First-principles data

| formula | symmetry | case | method | remark | highest-frequency Γ mode without LO–TO splitting [1/cm] |
|---|---|---|---|---|---|
| Cu<sub>3</sub>InO<sub>2</sub> | R-3m, No. 166 | P = 10 GPa | r²SCAN | without LO-TO splitting | 620 |